First-principles data

formula & symmetry & system & functional & remark & heat of formation [eV/atom] & measured \\
\hline
In$_4$N$_2$PSb & R3m & - & PET-OMat-S (machine-learned potential) & doubtful: it includes the strain energy of another functional's geometry & 0.2 & - \\
NaHSe & P4mm & - & RPA@r2SCAN & doubtful: it includes the strain energy of another functional's geometry & -0.7 & NaHSe (phase not stated): formation enthalpy = -27.8 kcal/mol (298 K) \\
In2Pb3S3Te3 & R3m & - & MACE-MPA-0 (machine-learned potential) & doubtful: it includes the strain energy of another functional's geometry & -0.4 & - \\
Si$_2$GeC$_3$ & Cm & Cm configuration, 36% heteroatomic pairs & PET-OMat-S (machine-learned potential) & - & 0.0 & - \\
ScInSe2 & P-3m1 & - & r2SCAN & - & -1.3 & - \\
NiGe$_2$ & I4/mmm & - & PBEsol & - & 0.1 & - \\
Sn$_3$TiTeSe$_7$ & Cm & - & mBEEF & doubtful: it includes the strain energy of another functional's geometry & -0.4 & - \\
CsInCdCl6 & P312 & - & r2SCAN & - & -1.6 & - \\
SbGa$_3$Se$_6$ & P2$_1$/m & - & PET-OMat-S+D3(BJ) (machine-learned potential) & - & -0.4 & - \\
NbC & P6$_3$/mmc & - & PBEsol & - & -0.6 & NbC (Fm-3m): formation enthalpy = -138.9 kJ/mol (298 K) \\
CsBH2F2 & P1 & - & PBEsol & - & -1.7 & - \\
SrCoSb & P6$_3$/mmc & - & OFR2 & - & -0.4 & - \\
Y$_4$Ag$_3$Zn & P4/mmm & - & r2SCAN & - & -0.4 & - \\
ordered SnS$_{1.25}$Te$_{0.75}$ & P3m1 & - & HSE06+D3(BJ) & doubtful: it includes the strain energy of another functional's geometry & -0.3 & - \\
ScMnNS & P4/mmm & - & PBEsol & - & -1.0 & - \\
Rh$_4$Co$_2$In$_2$BC & I4/mmm & - & HSE06 & doubtful: it includes the strain energy of another functional's geometry & -0.4 & - \\
Ni3Cu5 & P4mm & - & MS-PBEl & doubtful: it includes the strain energy of another functional's geometry & 0.0 & - \\
Mg3Cu2Cd2P4 & P-3m1 & - & HSE06 & doubtful: it includes the strain energy of another functional's geometry & -0.3 & - \\
TaVW$_2$ & Fm-3m & - & SCAN & doubtful: it includes the strain energy of another functional's geometry & 0.0 & - \\
anatase-type ZrO$_2$ & - & - & PBEsol & - & -3.5 & ZrO2 (monoclinic, P21/c): formation enthalpy = -263.1 kcal/mol (298 K) \\
SrFeRhAs$_2$ & C2 & - & r2SCAN & - & -0.7 & - \\
InAsO4 & P21/c & - & vdW-DF-cx & doubtful: it includes the strain energy of another functional's geometry & -1.3 & InAsO4 (phase not stated): formation enthalpy = -233.8 kcal/mol (298 K) \\
Au2CuIn & I4/mmm & - & r2SCAN-L & doubtful: it includes the strain energy of another functional's geometry & -0.1 & - \\
NbPt$_3$Se$_6$Te$_2$ & P3m1 & - & LDA & doubtful: it includes the strain energy of another functional's geometry & -0.4 & - \\